Computed values

crystal & space group & case & measured & method & remark & result \\
\hline
ordered MgS$_{0.5}$Se$_{0.5}$ & P3m1 & (11-20) surface plane, 8.3 Å film & - & HSE06@PBE & - & EA 3.05 eV \\
GaN$_{4}$ScY$_{2}$ & R3m & (11-20) surface plane, 4.9 Å film & - & PBE & - & theoretical energy gap 0.39 eV \\
cadmium antimonide (CdSb) & Pbca & (010) surface plane, 8.3 Å film & - & PBE & - & VBM depth below vacuum 4.46 eV \\
Li2LaAl & Fm-3m & neutral La-on-Al antisite, 32-atom cell, from the pure elements & - & optB88-vdW & doubtful: it includes the strain energy of another functional's geometry & E$_{f}$ 2.57 eV \\
luzonite-type InGa3P4 & P-43m & - & - & PET-MAD-S 1.6+D3(BJ) (machine-learned potential) & - & volume 21.2 A^3/atom \\
bct carbon & I4/mmm & (101) surface plane, 6.5 Å film, hydrogen-capped & bulk C (diamond, Fd-3m): band gap = 5.4 eV (0 K) & HSE06 & - & theoretical energy gap 3.03 eV \\
O$_{4}$TiV & Cmmm & neutral vanadium antisite on the titanium site, 24-atom cell & - & HSE06 & - & net spin magnetic moment per cell 5 μB; largest atomic spin magnetic moment 0.817 μB \\
LiPdPt$_{6}$ & P4/mmm & - & - & PBE & - & density of states within about 0.4 eV of the Fermi energy 1.068 states/eV per atom \\
wurtzite InN & P63mc & (10-10) surface, 12.3 Å film & bulk InN (P63mc): band gap = 0.7 eV (300 K, direct) & PBE & - & theoretical lowest direct band-gap energy E$_{dir}$ 0.213 eV \\
platinum dibismuthide (PtBi$_{2}$) & P31m & point defect Pb$_{\mathrm{Bi}}$ (site 3 of 3), 16.7% Pb & - & r2SCAN+SOC & - & density of states within about 0.4 eV of the Fermi energy 0.402 states/eV per atom \\
CoFe & - & (010) film, about 8 Å thick ({110} on the underlying cubic axes) & - & PBEsol & - & spin polarization near the Fermi level -67.31 %; largest atomic spin magnetic moment 2.839 μB \\
Ga$_{5}$InS$_{2}$Se$_{4}$ & Cm & nanosheet, 2 layers & - & LDA & - & hole effective mass (harmonic mean over directions) 3.522 mₑ \\
Se$_{4}$TaW & - & point defect Va$_{\mathrm{W}}^{0}$ in a sheet, 36-atom cell & - & r2SCAN & - & density of states within about 0.4 eV of the Fermi energy 0.450 states/eV per atom \\
2H epsilon-gallium(II) selenide & - & point defect Ga$_{\mathrm{Se}}^{0}$ (site 1 of 2), 32-atom cell & - & r2SCAN+D3(BJ) & doubtful: the moment doesn't fit the electron count, so bands are partly filled on this k-mesh & theoretical energy gap between occupied and unoccupied states 0.000 eV \\
NbO$_{5}$Ta & Pmn2$_{1}$ & (100) surface plane, 5.8 Å film & - & PBE & - & EA 3.86 eV \\
TiSiC2 & P63mc & - & - & PBE & - & volume 11.8 A^3/atom \\
2H-tin(IV) sulfide & - & nanosheet, 2 layers & - & LDA (VWN) & - & hole effective mass (harmonic mean over directions) 0.430 mₑ \\
PtSeTe & P3m1 & point defect Te$_{\mathrm{Pt}}^{0}$, 27-atom cell, from the pure elements & - & PBE & doubtful: it includes the strain energy of another functional's geometry & E$_{f}$ 1.85 eV \\
Si2CGe & P63mc & - & - & PBEsol & - & unit-cell parameter a 3.421 Å; lattice parameter c 11.85 Å \\
ThCr2Si2-type As$_{2}$BaRu$_{2}$ & - & (101) surface plane, 4.0 Å film & - & PBE & - & average nearest-neighbor distance 2.615 Å; vertical distance between the film's topmost and bottommost nuclei 2.935 Å; minimum distance between any two atoms 2.367 Å \\
L11 CuNi & - & (11-20) surface plane, 7.4 Å film & - & CHGNet 0.3.0 (machine-learned potential) & - & γ$_{surf}$ 1.59 J m-2 \\
ordered In$_{0.5}$Ga$_{0.5}$Sb & P3m1 & (11-20) surface plane, 4.5 Å film & - & SevenNet-l3i5 (machine-learned potential) & - & γ$_{surf}$ 0.29 J m-2 \\
wurtzite AlN & P63mc & (10-10) surface, 8.1 Å film & AlN (P63mc): electron affinity = 1.9 eV & HSE06 & - & EA 2.74 eV \\
SrCu2Sb2 & P4/nmm & (110) surface, 9.0 Å film & - & WC & doubtful: it includes the strain energy of another functional's geometry & γ$_{surf}$ 0.82 J m-2 \\
HfZrCu & I4mm & (100) surface, 6.3 Å film & - & r2SCAN+SOC & doubtful: it includes the strain energy of another functional's geometry & γ$_{surf}$ 2.13 J m-2 \\
BaTiNi2Sb2 & R3m & - & - & PBEsol & - & density of states within about 0.2 eV of the Fermi energy 0.431 states/eV per atom \\
Au$_{2}$Cu & P-3m1 & point defect Fe$_{\mathrm{Cu}}$, 1 in 9 & - & PBE & - & ΔE$_{sub}$ 0.67 eV \\
HfS$_{2}$Se$_{2}$Zr & P3m1 & under +2.4% of biaxial strain in the (0001) plane & - & B3LYP & - & theoretical largest E$_{g}$ near the Fermi energy 1.700 eV; theoretical energy gap between occupied and unoccupied states 1.700 eV \\
alpha-tungstic oxide & P4/ncc & - & WO3 (phase not stated): band gap = 2.7 eV (indirect, approximate) & PBE & doubtful & theoretical largest E$_{g}$ near the Fermi energy 0.930 eV; theoretical energy gap between occupied and unoccupied states 0.930 eV \\
TaV4Mo & F-43m & Fe substituting for V, 1 in 16 & - & r2SCAN & - & ΔE$_{sub}$ 0.14 eV \\
zincblende silicon carbide & - & (110) surface plane, 6.1 Å film, hydrogen-capped & - & LDA & - & z$_{max}$ − z$_{min}$ of the non-H nuclei in the slab 4.580 Å; d$_{min}$ (non-H atoms only) 1.859 Å \\
Bi$_{3}$SbTe$_{6}$ & - & point defect Se$_{\mathrm{Te}}$ (site 3 of 6) in a sheet, 1 in 12 & - & PBE & - & EA 4.52 eV \\